| formula | case | functional | remark | result |
|---|---|---|---|---|
| aminated (001)-oriented monoclinic HfO2 with surface densities of 3.8 nm⁻² for bridging NH2 and 3.8 nm⁻² for bridging OH | O atom (bonded to H and C, and to Hf of the surface; accepting an H bond from N, donating an H bond to O) of intact adsorbed MeOH, θ = 0.95 nm⁻² | HSE06 ΔSCF on r2SCAN+rVV10 geometries | its lab check passed, but had no case like this; the surface is metastable, as it has a lower form | O 1s binding energy (referenced to the vacuum level of the adsorbate-free surface, calibrated to one measured line) 538.16 eV; ΔBE(O 1s) vs. the substrate peak 3.47 eV |
| hydroxylated wurtzite ZnO(10-10), with 3.0 terminal OH, 3.0 bridging OH and 3.0 H2O per nm² | surface O atom (bonded to Zn, and to Si of the adsorbate; accepting an H bond from O; level with the adsorbate-free surface's top heavy atom) beside the adsorbed product of the step O-H* + SiCl4 → O-SiCl3* + HCl, coverage 0.75 per nm² | HSE06 ΔSCF on r2SCAN+rVV10 geometries | its lab check passed, but had no case like this; the product may have lower forms | O 1s binding energy (referenced to the vacuum level of the adsorbate-free surface, calibrated to one measured line) 535.78 eV; ΔBE(O 1s) vs. the substrate peak 0.83 eV |
| Si(100)-(2×1) with every dimer capped by one OH and one H, the OH groups aligned on one side of the row | surface O atom (bonded to H and Si, and to Ti of the adsorbate; donating an H bond to O; 0.1 Å above the adsorbate-free surface's top heavy atom) beside intact adsorbed TiI4, θ = 0.85 nm⁻² | PBEsol ΔSCF on r2SCAN+rVV10 geometries | its lab check passed, but had no case like this; the surface is metastable, as it has a lower form | O 1s binding energy (referenced to the vacuum level of the adsorbate-free surface, calibrated to one measured line) 536.90 eV |
| a-SiO2 with OH coverage of 4.1 nm⁻² | surface O atom (bonded to Si, and to Si of the adsorbate; 0.5 Å below the adsorbate-free surface's top heavy atom; one of 3 alike) beside the adsorbed product of the step O-H* + (O)2Si(OEt)2* → (O)3Si(OEt)* + EtOH (earlier: Si(OEt)4 binds at O-H and loses OEt as EtOH, then the grafted group loses OEt as EtOH to another O-H), θ = 0.69 nm⁻² | PBEsol ΔSCF on r2SCAN+rVV10 geometries | its lab check passed, but had no case like this; one small patch, and a learned potential made the glass; the surface is metastable, as it has a lower form; the product may have lower forms | O 1s binding energy (referenced to the vacuum level of the adsorbate-free surface, calibrated to one measured line) 538.17 eV; ΔBE(O 1s) vs. the substrate peak 0.00 eV |
| hydroxylated (-111) surface of monoclinic ZrO2 with 4.5 bridging OH groups per nm² | surface O atom (bonded to H and Zr; accepting an H bond from O; 0.4 Å above the adsorbate-free surface's top heavy atom) beside intact adsorbed 1,3-dimethylimidazol-2-ylidene, θ = 0.75 nm⁻² | r2SCAN ΔSCF on r2SCAN+rVV10 geometries | its lab check passed, but had no case like this; a bond of the surface opens | O 1s binding energy (referenced to the vacuum level of the adsorbate-free surface, calibrated to one measured line) 535.37 eV; ΔBE(O 1s) vs. the substrate peak 0.71 eV; O 1s initial-state shift vs. the substrate line -0.29 eV; screening component of the substrate-referenced oxygen 1s binding-energy shift 1.00 eV |
| hydroxylated α-Al2O3(0001) surface with 15.3 bridging OH groups per nm² | O atom (in a molecule with no bond to the surface; bonded to C and Si; one of 4 alike) of intact adsorbed Si(OEt)4, θ = 0.73 nm⁻² | r2SCAN ΔSCF on r2SCAN+rVV10 geometries | its lab check passed, but had no case like this | O 1s binding energy (referenced to the vacuum level of the adsorbate-free surface, calibrated to one measured line) 537.03 eV; ΔBE(O 1s) vs. the substrate peak 2.79 eV; O 1s initial-state shift vs. the substrate line 2.09 eV; screening component of the substrate-referenced oxygen 1s binding-energy shift 0.70 eV |
| hydroxyl-covered anatase TiO2(001) with a terminal OH density of 4.7 × 10¹⁴ cm⁻² | O atom (bonded to Mo, and to Ti of the surface) of intact adsorbed MoO2Cl2, θ = 0.78 nm⁻² | r2SCAN ΔSCF on r2SCAN+rVV10 geometries | its lab check passed, but had no case like this; the real surface's full reconstruction is left out | O 1s binding energy (referenced to the vacuum level of the adsorbate-free surface, calibrated to one measured line) 536.85 eV; ΔBE(O 1s) vs. the substrate peak 1.20 eV; O 1s initial-state shift vs. the substrate line 0.95 eV; screening component of the substrate-referenced oxygen 1s binding-energy shift 0.25 eV |